Computed values

crystal  space group  functional  DOS within ~0.4 eV of E_F [states/eV per atom]
ZrCu4Al8  C2/m, No. 12  r²SCAN+D3(BJ)  0.306
LaRu2SiP  Fmm2, No. 42  SOGGA  0.423